{"formula": "YHf₅N₆", "sg": "C2/m", "case": "V_Hf× (site 2 of 3), relative to the pure elements, supercell of 36 atoms", "xc": "PET-OMat-S (machine-learned potential)", "energy of formation [eV]": 2.02}
{"formula": "Pt₂ZnGa₂", "sg": "P4/mbm", "case": "(100) facet, 6.9 Å thin film", "xc": "GGA-PBEsol", "surface energy γ [J/m²]": 1.59}